Computed values

Cu₇Au₂Zn₃ [No. 150] by PET-OMAD-S (machine-learned potential) → compression modulus 137 GPa
HgZn2Te3 [P3m1] by PET-OMat-S+D3(BJ) (machine-learned potential) → compression modulus 44 GPa
CsRbNa₄B₂O₆ [No. 25] by PBE → compression modulus 46 GPa
ScAlGa₆O₁₂ [No. 1] by SevenNet-0 (machine-learned potential) → compression modulus 149 GPa
BiSbSeTe₂ [No. 160] by PBE+D3(BJ) → compression modulus 40 GPa
MnNi₃Ti₂O₈ [No. 166] by rigid-ion Morse (force field) → compression modulus 162 GPa
Bi3SbSeTe5 [Cm] by MACE-MPA-0+D3(BJ) (machine-learned potential) → compression modulus 35 GPa
AgCuGeSe₃ [No. 8] by MACE-MPA-0 (machine-learned potential) → compression modulus 49 GPa
Al4GeO8 [C2/m] by MACE-MPA-0 (machine-learned potential) → compression modulus 169 GPa
ordered In₀.₇₅Ga₀.₂₅Sb [No. 215] by PBEsol → compression modulus 46 GPa
ordered ZnSe₀.₅Te₀.₅ [No. 156] by WC → compression modulus 63 GPa
MgHfRe₂Fe₂ [No. 6] by MACE-MPA-0 (machine-learned potential) → compression modulus 165 GPa
HfZrW₂O₁₀ [No. 1] by CHGNet 0.3.0+D3(BJ) (machine-learned potential) → compression modulus 93 GPa
GeSnSi₂O₈ [No. 47] by SevenNet-0 (machine-learned potential) → compression modulus 236 GPa
InGa₃B₂P₆ [No. 5] by PBEsol → compression modulus 101 GPa
LaYCo₄Au₄As₄ [No. 6] by PET-OMat-S (machine-learned potential) → compression modulus 93 GPa
Cd6Se3Te2S [Cm] by Stillinger-Weber (force field) → compression modulus 50 GPa
Hf₂ZrSnO₈ [No. 1] by PBEsol → compression modulus 211 GPa
ScGe₂NbO₈ [No. 119] by MACE-MPA-0+D3(BJ) (machine-learned potential) → compression modulus 201 GPa
Ba₄ScSbTa₂O₁₂ [No. 123] by MACE-MPA-0 (machine-learned potential) → compression modulus 119 GPa
Ba₄Sn₂TiNbO₁₂ [No. 139] by SevenNet-l3i5 (machine-learned potential) → compression modulus 129 GPa
Y₂ScInAl₈N₁₂ [No. 8] by PET-OMAD-S (machine-learned potential) → compression modulus 171 GPa
CsK₃I₂Br₂ [No. 139] by PBE → compression modulus 11 GPa
Al2PSb [C2] by PET-MAD-S 1.6 (machine-learned potential) → compression modulus 63 GPa
NaLi3Cu4O4 [Imm2] by PBEsol → compression modulus 65 GPa
ordered In₀.₂Al₀.₈Sb [No. 160] by PBE → compression modulus 47 GPa
Al₄P₂AsSb [No. 25] by PBEsol → compression modulus 73 GPa
YScAlN₃ [No. 156] by PET-OMat-S (machine-learned potential) → compression modulus 186 GPa
Al5GaN6 [P31m] by MACE-MPA-0 (machine-learned potential) → compression modulus 178 GPa
Ta₂NbN₅ [No. 36] by MACE-MPA-0 (machine-learned potential) → compression modulus 212 GPa
KMgZn3AsO3 [Amm2] by SevenNet-0 (machine-learned potential) → compression modulus 59 GPa
InGaAlN3 [P3m1] by PET-OMAD-S (machine-learned potential) → compression modulus 163 GPa